Simulation summary

## KRbPd3Te4 (space group Fdd2)
DFT-PBE results
mean distance from K to its 15 nearest neighbours: 3.958 Å